Co2As2O7 (space group P1) | r2SCAN+U | electron mass in a direction 21° away from the perpendicular to the b–c plane: 0.36 m_0 | me* (14° from [01−1]): 0.40 m_0 | me* (15° from [111]): 0.42 m_0
In2V3Cl8 (space group C2/m) | r2SCAN+U+rVV10 | electron effective mass along the b axis: 2.1 m_0 | effective electron mass at 2° to the ab-plane normal: 2.2 m_0 | electron effective mass in a direction tilted 2 degrees from the a axis: 3.8 m_0
rubidium peroxide (space group Cmce, No. 64) | r²SCAN | me* along a: 0.66 m_0 | effective electron mass in the c direction: 1.5 m_0 | electron effective mass along the b axis: 3.1 m_0
MgNb4VO12 (space group P1) | r2SCAN+U | me* (14° from [011]): 1.4 m_0 | electron mass in a direction 7° away from the perpendicular to the b–c plane: 2.9 m_0 | effective mass of electrons (22° from the normal to the a–c plane): 3.8 m_0
BeRb2Se4Si (space group Fddd, No. 70) | r2SCAN+rVV10 | me* along a: 0.56 m_0 | electron effective mass along the b axis: 1.4 m_0 | effective electron mass in the c direction: 4.1 m_0
LaN3Ta (space group P1, No. 1) | r²SCAN | electron effective mass at 4° from the c axis: 0.58 m_0 | effective mass of electrons at an angle of 7° to the crystallographic b axis: 0.96 m_0 | electron mass in a direction 5° away from the perpendicular to the b–c plane: 1.9 m_0
Zn(H2PO2)2·H2O (space group P21/c, No. 14) | r²SCAN | effective electron mass at 16° to the ab-plane normal: 0.84 m_0 | electron effective mass in a direction tilted 16 degrees from the a axis: 1.6 m_0 | electron effective mass along the b axis: 4.0 m_0
Ba8In6O17 (space group C2/m, No. 12) | r²SCAN | effective mass of electrons in the [10−1] direction: 0.38 m_0 | electron effective mass along the b axis: 0.41 m_0 | effective mass of electrons in the [101] direction: 0.53 m_0
BiPuRb2S4 (space group P2/m, No. 10) | r2SCAN+rVV10 | electron effective mass along the b axis: 24 m_0 | me* (3° from [101]): 28 m_0
KCu(CO3)2 (space group R-3) | r²SCAN | effective mass of electrons in the (001) plane: 11 m_0
Ag5F12Fe2 (space group C2/m, No. 12) | r2SCAN+U | me* along a: 4.0 m_0 | electron effective mass along the b axis: 6.7 m_0
C27H33N3O5 (space group P1, No. 1) | r2SCAN+rVV10 | effective mass of electrons at an angle of 5° to the crystallographic b axis: 1.2 m_0 | electron effective mass in a direction tilted 12 degrees from the a axis: 17 m_0
Cl6FrTl5 (space group C2/m, No. 12) | r2SCAN+rVV10 | electron effective mass at 9° from the c axis: 0.54 m_0 | electron mass in a direction 9° away from the perpendicular to the b–c plane: 0.68 m_0 | electron effective mass along the b axis: 0.71 m_0
MgSn2O2(PO4)2 (space group Fdd2) | r²SCAN | me* along a: 0.42 m_0 | effective electron mass in the c direction: 0.46 m_0 | electron effective mass along the b axis: 0.46 m_0
Cs2O4SiZn (space group Cmc21, No. 36) | r²SCAN | electron effective mass along the b axis: 0.38 m_0 | me* along a: 0.42 m_0 | effective electron mass in the c direction: 0.43 m_0
Br4ClLiPb2 (space group C2/m, No. 12) | r2SCAN+rVV10 | electron effective mass at 14° from the c axis: 0.54 m_0 | effective mass of electrons in the plane perpendicular to that direction: 0.33 m_0
C3CdN3RbS3 (space group P21/c, No. 14) | r²SCAN | electron effective mass at 17° from the c axis: 1.8 m_0 | electron mass in a direction 17° away from the perpendicular to the b–c plane: 2.7 m_0 | electron effective mass along the b axis: 4.3 m_0
CaCl9Cs3Pb2 (space group P-3m1, No. 164) | r2SCAN+rVV10 | effective mass of electrons in the (001) plane: 0.56 m_0 | effective electron mass in the c direction: 1.8 m_0
Sr5Ta4O15 (space group P-3c1) | r²SCAN | effective mass of electrons in the (001) plane: 0.96 m_0 | effective electron mass in the c direction: 20 m_0
Ac2CaO6Rh (space group P21/c, No. 14) | r²SCAN | me* (21° from [101]): 2.3 m_0 | electron effective mass along the b axis: 5.0 m_0 | me* (14° from [10−1]): 11 m_0
C14H13N3O2 (space group P-1, No. 2) | r2SCAN+rVV10 | effective mass of electrons at an angle of 14° to the crystallographic b axis: 8.9 m_0 | effective electron mass at 12° to the ab-plane normal: 11 m_0 | electron effective mass in a direction tilted 12 degrees from the a axis: 21 m_0
Ag7NbO24S6 (space group R-3, No. 148) | r²SCAN | effective mass of electrons in the (001) plane: 44 m_0 | effective electron mass in the c direction: 37 m_0
Br8InPb2Pu (space group P2/m, No. 10) | r2SCAN+rVV10 | effective mass of electrons in the [101] direction: 5.1 m_0 | me* (3° from [10−1]): 45 m_0
Ac2ZnCrO6 (space group P4/mmm) | r2SCAN+U | effective mass of electrons in the (001) plane: 2.3 m_0